Simulation summary

Cl-terminated Si(100)-(2×1), one Cl per surface dimer atom, reaction SiH4 → SiH3* + H* (opening one of the surface's Si-Si bonds), 1.18 nm² cell by rev-vdW-DF2//r²SCAN+rVV10 (remark: r2SCAN+rVV10 missed its lab check on barriers) => E_a from the adsorbed state 2.16 eV, E_TS − E(separated reactants) 2.03 eV
symmetrical tilt grain boundary (11-25)[1-100] in hcp ruthenium by r²SCAN => r_max of interstitial sites (site centre to nearest nucleus) 2.22 Å
intermediate in the aqueous cleavage of the Si-Si bond of Si(OH)3-SiH2CH3 (a cluster model of carbon-doped silicon) by OH⁻, 3 further explicit waters, etchant at 1 mol/L, associative path; at this point: adduct by B3LYP-D4/C-PCM => internuclear distance of the scissile Si–Si bond to the leaving group 2.358 Å
α-cristobalite SiO2(101) with 4.9 NH2 per nm², reaction N-H* + Zr(NMe2)4 → N-Zr(NMe2)3* + HNMe2 (first ligand exchange), 1.63 nm² cell by rev-vdW-DF2//r²SCAN+rVV10 (remark: r2SCAN+rVV10 missed its lab check on barriers; the surface is metastable, as it has a lower form) => activation barrier from the adsorbed state 0.45 eV, saddle-point energy relative to the separated reactants -0.37 eV, reverse barrier from the adsorbed products 0.82 eV, overall kinetic barrier for reaction and desorption (largest cumulative climb between any state and a later one) 0.93 eV
pristine Pt(111), reaction MoO2Cl2 → MoO2Cl* + Cl* at a full inhibitor layer of acetylacetone (enol) (bound by Hacac → C5H7O2* + ½ H2; 2.4 per nm²), 1.67 nm² cell, gas at 10 Pa by transition-state theory on optB88-vdW//r²SCAN+rVV10 (remark: not checked against measurements; a higher saddle may lie on the way; an unconfirmed saddle; the inhibitors move aside, over an unknown barrier; the product can fall back, so it assumes a further step that takes 1 s; with estimated vibrations) => log10 of the net rate per site in s⁻¹ at 250 °C, ignoring competing reactions -6.9, log10 of the net rate per site in s⁻¹ at 400 °C, ignoring competing reactions -8.2, log10 of the net rate per site in s⁻¹ at 550 °C, ignoring competing reactions -9.1
gaseous AsH(NMe2), name: (dimethylamido)hydridoarsenic by B2GP-PLYP-D3(BJ)//ωB97X-D3(BJ) (remark: not checked against measurements) => ionization energy without geometry relaxation 6.80 eV, IP_ad 6.68 eV, VEA 0.31 eV, AEA 0.85 eV, VDE (anion) 1.15 eV
vitreous CaMgSi2O6, reaction Ca-O + H2O → Ca-OH + H-O of one molecule with one Ca-O bond, mean over 2 typical bonds by r²SCAN on r²SCAN+rVV10 geometries (remark: barely checked against measurements; a learned potential made the glass; probably about 0.2 eV too low, to judge by coupled cluster on molecules; the search is unsure in glasses with a metal; many such bonds gave no path; the molecule may have easier ways to react; at some sites the attacked bond doesn't fully break) => energy of the activated complex relative to the free gas and the bare glass 1.29 eV
bare Co(0001) surface, surface Co atom (bonded to 12 Co; 1.9 Å below the surface's top heavy atom; one of 16 alike) by PBEsol ΔSCF on r²SCAN+rVV10 geometries (remark: its calibration, in a metal, may not carry over; about the mean of a spin-split line) => cobalt 2p3/2 electron binding energy below the Fermi level after calibration against a single experimental peak 778.43 eV
cation-deficient wurtzite AlN with 4.17% of cation sites vacant to compensate Si on 12.5% of cation sites, stress-free, one quasi-random Al40Si6N48 cell by r²SCAN+rVV10 => density (ρ) 3.254 g/cm3, ω_eff,⊥ of the polar phonons (⊥ c) 671 cm⁻¹, effective polar phonon frequency along the c axis 608 cm⁻¹
YCo2B2 in I4/mmm, r2SCAN structure by r²SCAN+SOC => ballistic conductance per unit area across the (001) plane 0.665 ×10¹⁵ S/m², ballistic conductance per unit area across the (100) plane 0.428 ×10¹⁵ S/m², ballistic conductance per unit area across the (110) plane 0.476 ×10¹⁵ S/m², ballistic conductance per unit area across the (101) plane 0.478 ×10¹⁵ S/m², ballistic conductance per unit area across the (111) plane 0.484 ×10¹⁵ S/m²
splitting of chemisorbed SiBr3Cl into adsorbed SiBr2Cl and a bromine adatom on Si-terminated C54-type TiSi2(111) by harmonic transition-state theory on rev-vdW-DF2 (remark: this method missed its lab check on barriers) => log10 of the forward rate coefficient in s⁻¹ at 200 °C 9.0, log10 of the forward rate coefficient in s⁻¹ at 300 °C 9.6, log10 of the forward rate coefficient in s⁻¹ at 400 °C 10.1, log10 of the site-normalized backward rate constant in s⁻¹ at unit coverages, 300 °C 0.2, log10 of the reaction probability per gas-surface collision at 300 °C -3.6
amorphous-phase InGaZnO4, O atom (neighbours Ga at 1.86 Å (which has 4 O), Zn at 1.97 Å (3 O), In at 2.06 Å (5 O); 2.23 Å from the defect) at an O vacancy (charge 0; the missing O was bonded to 2 Ga and 1 Zn; nearest metals In at 2.1 Å, Zn at 2.1 Å, Ga at 2.2 Å, Ga at 2.9 Å and In at 3.2 Å) by LAK on r²SCAN geometries (remark: such values missed their lab check; a learned potential made the glass) => ¹⁷O QCC (C_Q) 5.23 MHz, asymmetry parameter η of the electric field gradient tensor 0.36
gas-phase reaction CH3CH(CH3)NCHCHNC(CH2)CH3 → CH3C(CH2)NCHCHNC(CH3)CH3 + H by r²SCAN-D4//PBE0-D3(BJ) (remark: not checked against measurements) => ΔH_r(T = 298 K) 285.4 kJ/mol
WO3 in P21/c, S_{O} defect, on the 4e site with 2 W neighbours at a mean 1.97 Å by HSE06 (remark: this charge state isn't settled) => d_NN(S–O) at q = +6 1.55 Å, S displacement from the ideal lattice site, charge state +6 2.04 Å, d_NN(S–W) at q = 0 2.15 Å, S displacement from the ideal lattice site, charge state 0 0.68 Å
adlayer of N(CH3)2 on the Al-terminated (110) surface of Al3Ti, 1.4 nm² cell by rev-vdW-DF2 => work function for an areal density of 5.7 adsorbates per nm² 3.31 eV, work function for an areal density of 6.4 adsorbates per nm² 3.24 eV, Δq_Bader per adsorbate (mean, negative for electron gain) at 6.4 nm⁻² -0.89 e
amorphous In-Ga oxide (In:Ga = 1:1), O atom (bonded to 3 In and 1 Ga; 3.00 Å from the defect) at an O vacancy holding two H (charge +2; as one H on metal and a hydroxyl; the missing O was bonded to 1 In and 2 Ga; nearest metals In at 2.0 Å, Ga at 2.2 Å, Ga at 2.2 Å, Ga at 3.2 Å and In at 3.3 Å) by r²SCAN (remark: such values missed their lab check; a learned potential made the glass; the structure isn't a minimum in HSE06) => ¹⁷O QCC (C_Q) 3.02 MHz, asymmetry parameter η of the electric field gradient tensor 0.38
bare Mo(110), F atom (bonded to 3 Mo of the surface; one of 2 alike) of reacted MoF6 (split into F4Mo (on Mo) and 2 × F (on Mo)), coverage 0.89 per nm² by r²SCAN on r²SCAN+rVV10 geometries (remark: other products may be lower) => ground-state Bader charge of F -0.75 e, q_Bader(F) with the core hole (hole charge included) -0.08 e, number of electrons gained by the adsorbate on core-hole formation from Bader analysis, which overestimates the charge transfer 0.37
Al on Si's site with added H near the interface of nitrided SiO2 on the polar faces of 4H-SiC, 3.1 Å into the 4H-SiC from interface 1, the Si face, (0001), of 4H-SiC against nitrided SiO2 by r²SCAN (remark: one site in one model; not checked against measurements) => BE vs. free H atom (E_F at 4H-SiC VB edge, positive = bound) 3.02 eV, energy released on binding a free H atom with the Fermi level in the middle of the 4H-SiC band gap 1.72 eV, H binding energy relative to the gas-phase atom (positive when bound, electron chemical potential at the 4H-SiC CBM) 0.41 eV
organosilicate glass (SiCOH) with CH3/Si = 2/3 (Si27C18O45H54 model), reaction Si-O + HCl → Si-Cl + H-O of one molecule with one Si-O bond, at one 1.65 Å bond picked for a low transition state, with the attacked Si bonded to 3 O and 1 C, and the leaving O to 2 Si at an angle of 127° to the bond by PBE0-D3(BJ) on r²SCAN+rVV10 geometries (remark: not checked against measurements; the glass is a bond-switching model) => insertion energy of the intact molecule from the gas phase to a site beside the bond in the empty glass -0.21 eV
CH3CH2C* → CH3CHC* + H* on the Mo/N-terminated β-Mo2N(001) surface by optB88-vdW//rev-vdW-DF2 (remark: the same calculation in rev-vdW-DF2 missed its lab check) => activation energy from the adsorbed reactant 0.36 eV
the reaction cyclo[C(CH2CH3)(SiI2)CHCHCHCH]* → (EtCp)* + SiI2* on Ni/Si-terminated NiSi(111) by harmonic transition-state theory on RPBE//rev-vdW-DF2 (remark: the surface itself rearranges; a bond is so stretched that an adsorbate may be little more than its pieces) => log10 of the site-normalized backward rate constant in s⁻¹ at unit coverages, 300 °C 1.5
RuCl2(CO)3 adsorbed on Al-terminated RuAl(100) by rev-vdW-DF2 (remark: this method missed its lab check on binding energies; some starts fell apart, so it may be short-lived) => free energy of adsorption with harmonic vibrational contributions at 200 °C and 10 Pa -3.05 eV, free energy of adsorption with harmonic vibrational contributions at 300 °C and 10 Pa -2.77 eV, free energy of adsorption with harmonic vibrational contributions at 400 °C and 10 Pa -2.49 eV
gas-phase ligand-exchange reaction HfI4 + Al(CH3)3 → Hf(CH3)I3 + Al(CH3)2I by ωB97X-D3(BJ) => TS entropy at 298 K and 1 bar relative to separated reactants (singlet pathway, step 2 of 2) -170.5 J/(mol K), zero-point vibrational energy (ZPVE) of the transition state relative to the separated reactants for singlet step 2 of 2 3.7 kJ/mol
rock salt GaN with Mg on 4.17% of the cation sites and Hf on 4.17% of the cation sites, stress-free, one quasi-random Ga44Mg2Hf2N48 cell by LDA (remark: the same calculation in r2SCAN+rVV10 missed its lab check) => energy referenced to the wurtzite polymorph 742.7 meV per formula unit